The (10-10) surface of CaCo<sub>3</sub>Si<sub>2</sub> (calcium cobalt silicide) (space group P6/mmm) (CaCo-terminated, with Si beneath) was studied in r²SCAN, where its electron work function equals 3.54 eV.

Within r²SCAN, B2 CaPd(110) surface (CaPd-terminated, with CaPd beneath) is found to have an electron work function of 3.11 eV.

niobium dioxide(20-1) surface (space group C2/m) (NbO-terminated, with O beneath) was studied in r²SCAN, where its electron work function equals 3.70 eV.

Within r²SCAN, the (10-10) surface of La<sub>2</sub>RhSi<sub>3</sub> (lanthanum rhodium silicide) (space group P6/mmm) (terminated by half a plane of La, with 2 Si beneath) is found to have an electron work function of 2.60 eV.